Calculated properties

formula; case; functional; remark; result
aqueous equilibrium [NbO(O2)2(H2O)2]⁻ + H2O2 ⇌ [Nb(O2)3(H2O)]⁻ + 2 H2O; ligand, in any protonation state: peroxide; PBE0-D3(BJ)/SMD//B3LYP-D4 with 12 explicit outer waters; not checked against measurements, and ωB97M-V/SMD's mean absolute error on binding constants is 1.8 log units; logarithm of the equilibrium constant (log_10 K) at 25 °C 5.0
complexation reaction [MoOF3(HF)(H2O)] + HF ⇌ [MoF5(H2O)] + H2O in aqueous medium; -; ωB97M-V/SMD//B3LYP-D4 with no outer waters; not checked against measurements, and ωB97M-V/SMD's mean absolute error on binding constants is 8.1 log units; "logarithm of the equilibrium constant (log_10 K) at 25 °C -6.2; standard free energy of reaction (ΔG°_r, 25 °C) 35.6 kJ/mol"
complexation reaction [RuO(OH)4] + H2O2 ⇌ [RuO(O2)(OH)2(H2O)] + H2O in aqueous medium; ligand, in any protonation state: peroxide; r2SCAN-D4/SMD//B3LYP-D4 with no outer waters; "not checked against measurements, and ωB97M-V/SMD's mean absolute error on binding constants is 8.1 log units; a ligand is largely a radical, so the oxidation state is only formal"; logarithm of the equilibrium constant (log_10 K) at 25 °C -1.0
complexation reaction [Si(H3SiO4)(OH)3] + H4SiO4 ⇌ [Si(H3SiO4)2(OH)2] + H2O in aqueous medium; ligand, in any protonation state: silicate; ωB97M-V/SMD//B3LYP-D4 with 12 explicit outer waters; "not checked against measurements, and ωB97M-V/SMD's mean absolute error on binding constants is 1.8 log units; a structure keeps a stray imaginary mode"; "logarithm of the equilibrium constant (log_10 K) at 25 °C 1.0; standard free energy of reaction (ΔG°_r, 25 °C) -5.6 kJ/mol"
reaction [TiO(H2O)5]²⁺ + C6H8O7 ⇌ [Ti(C6H7O7)(OH)(H2O)3]²⁺ + 2 H2O in aqueous solution; ligand, in any protonation state: citrate; PBE0-D3(BJ)/SMD//B3LYP-D4 with no outer waters; not checked against measurements, and ωB97M-V/SMD's mean absolute error on binding constants is 8.1 log units; logarithm of the equilibrium constant (log_10 K) at 25 °C 2.2
uptake of one C4H7NO4 molecule by [TaO(OH)3(H2O)2](aq) to produce [Ta(C4H5NO4)(OH)3](aq) with loss of 3 H2O; ligand, in any protonation state: iminodiacetate; PBE0-D3(BJ)/SMD//B3LYP-D4 with no outer waters; not checked against measurements, and ωB97M-V/SMD's mean absolute error on binding constants is 8.1 log units; logarithm of the equilibrium constant (log_10 K) at 25 °C 14.4
reaction [NbOF4(H2O)]⁻ + HF ⇌ [NbF5(OH)]⁻ + H2O in aqueous solution; -; PBE0-D3(BJ)/SMD//B3LYP-D4 with 12 explicit outer waters; not checked against measurements, and ωB97M-V/SMD's mean absolute error on binding constants is 1.8 log units; logarithm of the equilibrium constant (log_10 K) at 25 °C -1.6
reaction of [SiO2(OH)2]²⁻ with H4SiO4 in water to give [SiO(H2SiO4)(OH)2]²⁻ and H2O; ligand, in any protonation state: silicate; ωB97M-V/C-PCM//B3LYP-D4 with no outer waters; not checked against measurements, and ωB97M-V/SMD's mean absolute error on binding constants is 8.1 log units; logarithm of the equilibrium constant (log_10 K) at 25 °C 13.1
reaction [Sb(OH)4]⁻ + HF ⇌ [SbF(OH)3]⁻ + H2O in aqueous solution; -; ωB97M-V/SMD//B3LYP-D4 with 12 explicit outer waters plus a DLPNO-CCSD(T) correction found without them; not checked against measurements, and ωB97M-V/SMD's mean absolute error on binding constants is 1.8 log units; logarithm of the equilibrium constant (log_10 K) at 25 °C 8.7
complexation reaction [NbOF2(OH)(H2O)2] + HF ⇌ [NbOF3(H2O)2] + H2O in aqueous medium; -; ωB97M-V/SMD//B3LYP-D4 with no outer waters; not checked against measurements, and ωB97M-V/SMD's mean absolute error on binding constants is 8.1 log units; "logarithm of the equilibrium constant (log_10 K) at 25 °C 7.0; standard free energy of reaction (ΔG°_r, 25 °C) -40.0 kJ/mol"
reaction [SiO(OH)3]⁻ + C2H4O3 ⇌ [Si(C2H2O3)(OH)3]⁻ + H2O in aqueous solution; ligand, in any protonation state: glycolate; r2SCAN-D4/SMD//B3LYP-D4 with 12 explicit outer waters; not checked against measurements, and ωB97M-V/SMD's mean absolute error on binding constants is 1.8 log units; logarithm of the equilibrium constant (log_10 K) at 25 °C 2.8
reaction [SiO(OH)3]⁻ + C7H6O3 ⇌ [Si(C7H4O3)(OH)3]⁻ + H2O in aqueous solution; ligand, in any protonation state: salicylate; LC-ωPBE-D3(BJ)/SMD//B3LYP-D4 with no outer waters; not checked against measurements, and ωB97M-V/SMD's mean absolute error on binding constants is 8.1 log units; logarithm of the equilibrium constant (log_10 K) at 25 °C 5.6
NH3 binding to [Zr(OH)2(H2O)6]²⁺ in water (giving [Zr(NH3)(OH)2(H2O)5]²⁺ + H2O); -; DLPNO-CCSD(T)/CBS//B3LYP-D4 plus ωB97M-V/SMD solvation with no outer waters; not checked against measurements, and ωB97M-V/SMD's mean absolute error on binding constants is 8.1 log units; logarithm of the equilibrium constant (log_10 K) at 25 °C 2.9
the aqueous equilibrium [SiF4(OH)(H2O)]⁻ + HF ⇌ [SiF5(H2O)]⁻ + H2O; -; PBE0-D3(BJ)/SMD//B3LYP-D4 with 12 explicit outer waters; not checked against measurements, and ωB97M-V/SMD's mean absolute error on binding constants is 1.8 log units; logarithm of the equilibrium constant (log_10 K) at 25 °C 5.8
reaction [VO2(OH)2]⁻ + C6H6O2 ⇌ [VO2(C6H5O2)(OH)]⁻ + H2O in aqueous solution; ligand, in any protonation state: catecholate; PBE0-D3(BJ)/SMD//B3LYP-D4 with 12 explicit outer waters; not checked against measurements, and ωB97M-V/SMD's mean absolute error on binding constants is 1.8 log units; logarithm of the equilibrium constant (log_10 K) at 25 °C 0.1
complexation reaction [Ge(OH)4] + C4H6O6 ⇌ [Ge(C4H4O6)(OH)2(H2O)] + H2O in aqueous medium; ligand, in any protonation state: L-tartrate; r2SCAN-D4/SMD//B3LYP-D4 with no outer waters; not checked against measurements, and ωB97M-V/SMD's mean absolute error on binding constants is 8.1 log units; logarithm of the equilibrium constant (log_10 K) at 25 °C 0.1